{"formula": "amorphous SiO2 surface with an OH density of 4.1 nm⁻²", "case": "(cyclopentadienyl)tris(dimethylamido)hafnium adsorbed on a full inhibitor layer of (dimethylamino)trimethylsilane (bound by SiMe3(NMe2) + H* → SiC3H9* + C2H7N; 2.8 per nm²), less one molecule per cell,, A = 1.45 nm² per cell", "xc": "rev-vdW-DF2//r2SCAN+rVV10", "remark": "not checked against measurements; one patch of a glass that a learned potential made; the slab has a lower form", "molecular adsorption energy, E(surface + molecule) − E(surface) − E(molecule) [eV]": -0.70}